DFT results

Task: estimate the r²SCAN+rVV10 result for WSe2 on PtSe2.
Answer: binding energy 16.10 meV/Å², spacing 3.542 Å and interface dipole -0.104 eV

Task: estimate the r²SCAN+rVV10 result for the interface between In(101) and Nb2O5(110) (B-type pentoxide type).
Answer: spacing 2.27 Å

Q: What does r²SCAN with HSE06 band edges give for SiGe(001) with a WNi4 overlayer (remark: this method failed its lab check)?
A: The electron barrier is 0.70 eV and the hole barrier is 0.33 eV.

Task: estimate the r²SCAN+rVV10 result for AlP(100) with a BaMoO4(001) overlayer.
Answer: work of separation 1.40 J/m², shortest distance across 1.85 Å and interface dipole -2.28 eV

Task: estimate the r²SCAN with HSE06 band edges result for crystalline HfWN2/a-Al2O3, with 2 O/nm² at the interface (remark: a learned potential made the glass; doubtful).
Answer: hole barrier 4.324 eV

Q: What does a dielectric-dependent hybrid + spin-orbit coupling give for BaSn0.25Ti0.75O3/SrSn0.75Ti0.25O3 on BaSn0.25Ti0.75O3(001)?
A: The hole barrier from the first layer into the second is 0.361 eV, the calculated first layer's gap is 3.471 eV and the calculated second layer's gap is 5.087 eV.

Task: estimate the HSE result for the Si-on-Si0.75Ge0.25(001) heterojunction with Se incorporated on an interfacial Ge or Si lattice site (1.66×10¹⁴ per cm²) (remark: the alloy is an ordered stand-in).
Answer: segregation energy (from the interior of Si0.75Ge0.25) 0.00 eV, segregation energy (from the interior of Si) -0.04 eV and partition energy (inside Si less inside Si0.75Ge0.25) 0.04 eV

Task: estimate the r²SCAN result for amorphous SiO2/largely crystalline HfO2 with a layer of Po-Th oxide containing 50% Po and 50% Th (remark: a learned potential made the glass).
Answer: added thickness 3.180 Å and energy per cation from its crystalline oxide 0.213 eV

Task: estimate the HSE result for C_Si substitutional impurity at the CoSi2(001)∥Si(001) interface, sevenfold-coordinated variant (1.69×10¹⁴ per cm²) (remark: another sort of site lies lower; the contact is strongly strained; an idealized interface; the same calculation in r2SCAN failed its lab check).
Answer: segregation energy (from the interior of Si) 0.06 eV, segregation energy (from the interior of CoSi2) -2.17 eV and partition energy (inside CoSi2 less inside Si) 2.23 eV

Q: What does r²SCAN+rVV10 give for P-4m2 AlInP2(112) [zincblende (110)] on P-4m2 Si3Ge(112) [diamond structure (110)] (remark: not checked against measurements)?
A: The valence offset (film less substrate) is -0.71 eV and the conduction offset (film less substrate) is 0.64 eV.

Task: estimate the r²SCAN+rVV10 with HSE06 band edges result for a film of Sn(110) on V2O5(001) (remark: this method failed a lab check: a barrier's change between two metals on one substrate).
Answer: electron barrier 0.29 eV and hole barrier 2.54 eV

Q: What does r²SCAN+rVV10 give for BaTiF6(01-12) with a HgIn(01-12) overlayer?
A: The shortest distance across is 2.43 Å and the interface dipole is -0.12 eV.